DFT results

Formula & System & Method & Remark & Quadrupole coupling constant e²qQ/h of ⁷⁵As [MHz] & EFG asymmetry parameter η & net spin within the atom's Voronoi cell [electrons] & s-projected spin magnetization within the atom's PAW sphere [electrons] & net p-electron spin within the atom's projector augmented-wave sphere [electrons] & Atomic d spin population ρ$_{d}$ (PAW sphere) [electrons] \\
\hline
GaAs & N dopant on an As site next to a Si dopant on a Ga site, charge 0, spin 1/2, about Cs symmetry, nucleus: As with 1 Si at 2.45 Å and 3 Ga at 2.48 to 2.51 Å, 2.45 Å from the atom with the most spin, mean of 2 alike & HSE & this charge is never the stable one; probably depends on the cell's size & 65.0 & 0.13 & 0.028 & 0.005 & 0.005 & 0.002 \\